Calculated properties

SnCSi4 in P1, triclinic by revPBE (remark: doubtful: it includes the strain energy of another functional's geometry) → energy of mixing ΔE_mix (reference states: SnSi2 and CSi2, both in space group Cm) 50.44 meV per atom